Calculated properties

AuSc2Y [Immm, orthorhombic], 197Au Mössbauer spectroscopy
functional: r2SCAN meta-GGA
QS(Au): -1.36 mm/s
V_zz at the Au nucleus: -11.7 ×10²¹ V/m²
Au-site field-gradient asymmetry parameter: 0.77

Ir2Mg2Si [P4/mbm, tetragonal], 193Ir Mössbauer spectroscopy
functional: r2SCAN meta-GGA
QS(Ir): -1.65 mm/s
V_zz at the Ir nucleus: -10.7 ×10²¹ V/m²
Ir-site field-gradient asymmetry parameter: 0.11

Ca2CoIrO6 [P21/c, monoclinic], 193Ir Mössbauer spectroscopy
functional: r2SCAN meta-GGA
QS(Ir): 0.63 mm/s
V_zz at the Ir nucleus: 3.96 ×10²¹ V/m²
Ir-site field-gradient asymmetry parameter: 0.46

YZrAu4Zn2 [P4/mmm], 197Au Mössbauer spectrum
functional: r2SCAN meta-GGA
QS(Au): -0.31 mm/s
V_zz at the Au nucleus: -2.80 ×10²¹ V/m²
Au-site field-gradient asymmetry parameter: 0.52

Au4Ge3Sr [P4/mmm, tetragonal], 197Au Mössbauer spectroscopy
functional: r2SCAN meta-GGA
QS(Au): 1.05 mm/s
V_zz at the Au nucleus: 9.66 ×10²¹ V/m²
Au-site field-gradient asymmetry parameter: 0.41

AuHfInMg [P4mm, tetragonal], 197Au Mössbauer spectroscopy
functional: r2SCAN meta-GGA
QS(Au): 0.14 mm/s
V_zz at the Au nucleus: 1.34 ×10²¹ V/m²
Au-site field-gradient asymmetry parameter: 0.00

LaHfAuAs3 [P21/m], 197Au Mössbauer spectrum
functional: r2SCAN meta-GGA
QS(Au): 1.51 mm/s
V_zz at the Au nucleus: 14.3 ×10²¹ V/m²
Au-site field-gradient asymmetry parameter: 0.00

CaScTaIr2 [I-4m2], 193Ir Mössbauer spectrum
functional: r2SCAN meta-GGA
QS(Ir): -4.44 mm/s
V_zz at the Ir nucleus: -28.4 ×10²¹ V/m²
Ir-site field-gradient asymmetry parameter: 0.29